First-principles data

crystal	symmetry	theory	result	expt.
ScAlO3	R3c	GGA-PBE	single-crystal elastic constant C13 90.18 GPa; single-crystal elastic constant C33 250.1 GPa; single-crystal elastic constant C44 95.58 GPa; Poisson's ratio (Hill) 0.268; longitudinal acoustic velocity (polycrystalline average) 8.844 km s⁻¹; isotropic aggregate VS 4.979 km s⁻¹	ScAlO3 (Pnma): longitudinal speed of sound 9.25 km/s (polycrystal, bulk density 4.15 g/cm3); ScAlO3 (perovskite, Pnma): transverse speed of sound 5.72 km/s (isotropic aggregate)
MoN₂Zr	P6̄m2	GGA-PBE	single-crystal elastic constant C13 124.5 GPa; single-crystal elastic constant C33 503.3 GPa; single-crystal elastic constant C44 75.66 GPa	-
AlAs₂In₂P	P3m1	GGA-PBE	single-crystal elastic constant C13 31.01 GPa; single-crystal elastic constant C33 115.5 GPa; single-crystal elastic constant C44 28.12 GPa; Poisson's ratio (Hill) 0.270; empirical Vickers hardness estimate 4.810 GPa; longitudinal acoustic velocity (polycrystalline average) 4.689 km s⁻¹	-
MgMnMo2N4	P-3m1	GGA-PBEsol	single-crystal elastic constant C13 121.7 GPa; single-crystal elastic constant C33 600.8 GPa; single-crystal elastic constant C44 155.8 GPa; maximum local spin moment 1.729 μB; Poisson's ratio (Hill) 0.228	-